Calculated properties

DFT-HSE06 gives β-BiAsO₄ a minimum vertical separation between the two lowest conduction bands near the CBM (HSE06, up to 5 eV) of 0.67 eV.
DFT-HSE06 predicts that Dy2Sn2O7 (Fd-3m) (remark: without spin-orbit coupling) has a minimum vertical separation between the two lowest conduction bands near the CBM (HSE06, up to 5 eV) of 1.82 eV.
DFT-HSE06 predicts that Mg₂GaPN₄ (I-4) has a minimum vertical separation between the two lowest conduction bands near the CBM (HSE06, up to 5 eV) of 0.05 eV.
DFT-HSE06 predicts that cubic double perovskite Ba₂ZnWO₆ has a minimum vertical separation between the two lowest conduction bands near the CBM (HSE06, up to 5 eV) of 0.63 eV.
DFT-HSE06 gives the zinc indium oxide Zn₂In₂O₅ (R3m) a minimum vertical separation between the two lowest conduction bands near the CBM (HSE06, up to 5 eV) of 1.96 eV.
DFT-HSE06 predicts that the magnesium tin oxide MgSn₂O₅ (Cmcm) has a minimum vertical separation between the two lowest conduction bands near the CBM (HSE06, up to 5 eV) of 2.06 eV.
DFT-HSE06 gives the magnesium zirconium oxide MgZrO₃ (R3c) a minimum vertical separation between the two lowest conduction bands near the CBM (HSE06, up to 5 eV) of 0.03 eV.
DFT-HSE06 predicts that SnNb2O6 (C2/c) has a minimum vertical separation between the two lowest conduction bands near the CBM (HSE06, up to 5 eV) of 0.16 eV.